At the PET-OMat-S (machine-learned potential) level, TaTi3Cu6Ga2 [Cm] shows an incompressibility of 125 GPa.

According to PET-OMAD-S (machine-learned potential), HfTi3Ge2 [Fmm2] has an incompressibility of 124 GPa.